Computed values

Task: estimate the MGGAC result for Pb2Hf2ZrO8 (C2/m, #12) (under 20 GPa pressure).
Answer: onset energy of strong light absorption (abs. coeff. 10/μm) 3.984 eV, 589 nm reflectivity 15.32 %, refractive index at a wavelength of 589 nm 2.287, optical constant k at λ = 589 nm 0.000, refractive index at a wavelength of 193 nm 2.711 and optical constant k at λ = 193 nm 0.849